According to LDA on r2SCAN+rVV10 geometries, a free-standing (210) film of 3 cation layers cut from brookite (Pbca) TiO2 (indexed on a 9.2 × 5.4 × 5.1 Å cell, bare) (remark: not checked against measurements) has a surface formation energy (mean of both faces) of 0.9 J/m^2 and an abs(E_vac(top face) − E_vac(bottom face)) of 0.00 eV.
According to r²SCAN, an O atom (bonded to 2 In and 1 Ga; 3.76 Å from the defect) at an O vacancy (charge 0; the missing O was bonded to 1 In and 2 Ga; nearest metals Ga at 1.4 Å, In at 1.9 Å, Ga at 2.0 Å, In at 3.5 Å and In at 3.6 Å) in amorphous phase of In-Ga-Zn-O with 4:1:1 cation stoichiometry (remark: not checked against measurements; a learned potential made the glass; with the core hole its sign may differ) has an O 1s BE shift (initial state only) vs. mean O BE of the defect-free film of -0.44 eV and an O 1s binding energy shift in the initial-state approximation, relative to the same atom without the defect of -0.10 eV.
According to HSE06 (partly with r2SCAN force constants) + T-matrix and Boltzmann transport, V_As in cubic BAs (+1 charge state, 1 × 10²⁰ defects per cm³, excluding phonon scattering by free carriers) (remark: the same calculation in r2SCAN missed its lab check on dopants that give free carriers; from a small supercell, whose images affect the defect strongly; a lower structure may have been missed; this charge state may not be the stable one) has a mean defect-induced phonon scattering rate at 1.5 THz of 1.6 ns⁻¹, a mean defect-induced phonon scattering rate at 2 THz of 5.3 ns⁻¹, a mean defect-induced phonon scattering rate at 3 THz of 34 ns⁻¹, a mean defect-induced phonon scattering rate at 4 THz of 110 ns⁻¹, a mean defect-induced phonon scattering rate at 6 THz of 100 ns⁻¹ and a mean defect-induced phonon scattering rate at 8 THz of 98 ns⁻¹.
According to HSE06 on r2SCAN geometries, an O atom (bonded to 1 In, 1 Ga and 1 Zn; 3.21 Å from the defect) at an O vacancy holding two H (charge 0; as two H on metals; the missing O was bonded to 2 In and 1 Zn; nearest metals In at 2.0 Å, In at 2.4 Å, Zn at 3.2 Å, Ga at 3.3 Å and Ga at 3.6 Å) in amorphous InGaZnO4 (a-InGaZnO4) (remark: such values missed their lab check; a learned potential made the glass) has a NQCC C_Q for ¹⁷O of 5.58 MHz.